Computed values

| formula | system | theory | remark | result |
|---|---|---|---|---|
| reaction Mo(C2H5)Cl3* + H* → MoCl3* + C2H6* on the Mo(110) surface | - | r2SCAN+rVV10//rev-vdW-DF2 | this method puts whole depositions too far uphill; a bond is so stretched that an adsorbate may be little more than its pieces | reaction energy (each species adsorbed separately) 1.07 eV |
| sinoite (Si2ON2) | Si-site Mg | DD-RSH-CAM | a charge may not be stable; the host's gap may be too wide | transition level above valence band (+1/0) 1.38 eV; transition level below conduction band (+1/0) 6.73 eV |
| cation-deficient wurtzite GaN with 6.25% of cation sites vacant to compensate Hf on 18.8% of cation sites | stress-free, one quasi-random Ga36Hf9N48 cell | r2SCAN+rVV10 | - | mean Bader charge of Ga 1.66 e; mean Bader charge of Hf 2.36 e; mean Bader charge of N -1.69 e |
| the gas-phase reaction Al(iPr-amd)(CH3)2 → Al(CH3)3 + CH3CH(CH3)NCNCH(CH3)CH3 | iPr-amd: N,N'-diisopropylacetamidinate | CCSD(T)//PBE0-D3(BJ) | not checked against measurements | reaction enthalpy at 298 K 272.5 kJ/mol |